DFT results

Q: What does PBEsol give for a (110)-oriented surface of NaCl-type holmium monoantimonide (4.3 Å film)?
A: The average nearest-neighbor distance is 3.017 Å, the extent of the slab's atomic coordinates along the surface normal is 2.727 Å and the minimum atomic pair distance r_min is 3.017 Å.

Task: estimate the r2SCAN result for a (110)-oriented surface of HfTa4Nb5 (P4/mmm) (9.3 Å film).
Answer: average nearest-neighbor distance 2.754 Å, extent of the slab's atomic coordinates along the surface normal 7.049 Å and minimum atomic pair distance r_min 2.707 Å

Q: What does PBEsol give for a (110)-oriented surface of AuAl8 (I4/mmm) (12.0 Å film)?
A: The average nearest-neighbor distance is 2.807 Å, the extent of the slab's atomic coordinates along the surface normal is 10.32 Å and the minimum atomic pair distance r_min is 2.786 Å.

Q: What does HSE06 give for a (110)-oriented surface of ordered FrBr0.4I0.6 (C2/m) (20.3 Å film)?
A: The average nearest-neighbor distance is 3.708 Å, the extent of the slab's atomic coordinates along the surface normal is 19.65 Å and the minimum atomic pair distance r_min is 3.415 Å.

Q: What does PBEsol give for a (100)-oriented slab of CaAl2Te4 (about 12 Å thick (on the ordered crystal's own axes), with Se for the outermost Te)?
A: The average nearest-neighbor distance is 2.637 Å, the z_max − z_min of the atomic positions is 10.53 Å and the nearest-neighbour distance from a substitution site to the rest of the slab is 2.397 Å.

Q: What does HSE06 give for a (11-20)-oriented surface of alpha-Zr2N2S (5.4 Å film)?
A: The average nearest-neighbor distance is 2.192 Å, the extent of the slab's atomic coordinates along the surface normal is 3.748 Å and the minimum atomic pair distance r_min is 2.023 Å.

Q: What does r2SCAN give for a (110)-oriented surface of MgY2 (P4/mmm) (7.8 Å film)?
A: The average nearest-neighbor distance is 3.262 Å, the extent of the slab's atomic coordinates along the surface normal is 5.314 Å and the minimum atomic pair distance r_min is 3.203 Å.

Task: estimate the r2SCAN result for a (11-20)-oriented surface of Hf2GaN (R-3m) (4.8 Å film).
Answer: average nearest-neighbor distance 2.298 Å, extent of the slab's atomic coordinates along the surface normal 3.098 Å and minimum atomic pair distance r_min 2.096 Å

Task: estimate the PBEsol result for a (100) film of ScNiC2 (about 8 Å thick, with Fe for the outermost Ni).
Answer: average nearest-neighbor distance 1.737 Å, z_max − z_min of the atomic positions 6.694 Å and nearest-neighbour distance from a substitution site to the rest of the slab 1.973 Å

Q: What does r2SCAN give for a (010)-oriented surface of CaAuZn2 (Cmcm) (9.9 Å film)?
A: The average nearest-neighbor distance is 2.673 Å, the extent of the slab's atomic coordinates along the surface normal is 8.277 Å and the minimum atomic pair distance r_min is 2.526 Å.

Q: What does r2SCAN give for a (001)-oriented surface of Rh4InSe8 (F-43m) (10.5 Å film)?
A: The average nearest-neighbor distance is 2.449 Å, the extent of the slab's atomic coordinates along the surface normal is 8.380 Å and the minimum atomic pair distance r_min is 2.351 Å.

Task: estimate the r2SCAN result for the (10-10) surface of MoBiF6 (R-3) (4.9 Å film).
Answer: average nearest-neighbor distance 2.067 Å, extent of the slab's atomic coordinates along the surface normal 4.175 Å and minimum atomic pair distance r_min 2.010 Å